First-principles data

compound  system  functional  remark  nuclear quadrupole coupling constant C_Q of ¹⁷O [MHz]  electric field gradient asymmetry parameter
amorphous InGaZnO4 of low density (4.75 g/cm³)  O atom (bonded to 2 Ga and 1 Zn; 3.58 Å from the defect) at interstitial H (charge -1; as H on metal; nearest metals Ga at 1.5 Å and In at 3.3 Å)  r2SCAN meta-GGA  such values missed their lab check; a learned potential made the glass; usually not the lowest form at this charge  3.97  0.88